{"compound": "splitting of a free AsH2(NH2) molecule into neutral AsH(NH2) and H fragments", "method": "r2SCAN-D4//ωB97X-D3(BJ)", "remark": "not checked against measurements", "bond strength (BDE, 0 K) [eV]": 2.78}
{"compound": "gas-phase dissociation InH3(NHMe2) → InH2(NHMe2) + H", "method": "r2SCAN-D4//ωB97X-D3(BJ)", "remark": "not checked against measurements", "bond strength (BDE, 0 K) [eV]": 3.06}
{"compound": "splitting of a free CH2Br molecule into neutral CH2 and Br fragments", "method": "CCSD(T)//ωB97X-D3(BJ)", "remark": "not checked against measurements", "bond strength (BDE, 0 K) [eV]": 3.34}
{"compound": "gas-phase dissociation SiMe2(SiH3) → SiMe(SiH3) + CH3", "method": "PBE0-D3(BJ)//ωB97X-D3(BJ)", "remark": "not checked against measurements", "bond strength (BDE, 0 K) [eV]": 2.99}
{"compound": "the gas-phase dissociation AlClI → AlI + Cl", "method": "CCSD(T)//ωB97X-D3(BJ)", "remark": "not checked against measurements", "bond strength (BDE, 0 K) [eV]": 3.04}
{"compound": "gas-phase dissociation Ir(thd) → Ir + thd", "system": "thd: 2,2,6,6-tetramethyl-3,5-heptanedionato", "method": "ωB97M-V//ωB97X-D3(BJ)", "remark": "not checked against measurements; includes a large, rough spin-orbit shift", "bond strength (BDE, 0 K) [eV]": 3.20}
{"compound": "the gas-phase dissociation IrO2(OH)2 → IrO2(OH) + OH", "method": "CCSD(T)//ωB97X-D3(BJ)", "remark": "not checked against measurements; some of this molecule's thresholds have a large triples correction", "bond strength (BDE, 0 K) [eV]": 1.46}
{"compound": "the gas-phase dissociation CuH2 → CuH + H", "method": "B2GP-PLYP-D3(BJ)//ωB97X-D3(BJ)", "remark": "not checked against measurements; the double hybrid and the other functionals disagree", "bond strength (BDE, 0 K) [eV]": 0.59}